Computed values

Formula; System; Functional; Remark; Harmonic wavenumber [1/cm]
adsorbate-free Si(001)-(2x1); gain peak (mostly the symmetric Si-H stretch of SiH2 bonded to two Ge) in the infrared difference spectrum (after less before, reacting groups only, field normal to the surface, 20 cm-1 line width) of the step SiH2(g) → SiH2* (at the two atoms of one dimer (bare Ge and bare Ge)), A_cell = 2.4 nm²; r²SCAN+rVV10; the product may have lower forms; 2206